Computed values

CdMnSe2 (Cm) / mBJ / net magnetization 0.00 μ_B/atom
MgCu2F8 (I422) / PET-MAD-S 1.6 (machine-learned potential) / min. optical phonon freq. at Γ (imag. as negative) 59.46 cm⁻¹
IrRhPt4Al8 (No. 10) / HSE06 / N(E) within ~0.4 eV of E_F 0.117 states/eV per atom
Cd7Se3Te4 (R3m), +2.4% shear strain between [1-100] and [0001] / HSE06 / calculated bandgap 1.02 eV
MgZrPd2 (No. 194) / PET-OMAD-S (machine-learned potential) / K_0 125 GPa
YSc2GaN4 (No. 8) / HSE06 / calculated direct band gap 2.449 eV
TiFeCoIn (F-43m) / PBEsol / volumetric mass density 8.661 g/cm^3 / average nearest-neighbour interatomic distance 2.585 Å / lattice parameter a 5.970 Å / mean distance between the indium site and the 8 closest atoms 2.585 Å
Hg2Sn2SeTe3 (No. 12) / r2SCAN / volumetric mass density 7.839 g/cm^3 / average nearest-neighbour interatomic distance 2.981 Å / lattice parameter a 14.19 Å / b-axis lattice constant 4.287 Å / c 7.716 Å / lattice angle β of the conventional cell 96.75 degrees
TaIr5 (No. 12), fixed TaPt5 cell / SOGGA / N(E) within ~0.2 eV of E_F 0.921 states/eV per atom
RbAg2TlSe2 (No. 164) / PBEsol / K_0 36 GPa
Cr2B (I4/mcm) / r2SCAN / enthalpy of formation -0.19 eV/atom
CsHBr2 (No. 140), [110], [001] shear strain component = +1.5% / vdW-DF3-opt2 / calculated direct band gap 4.304 eV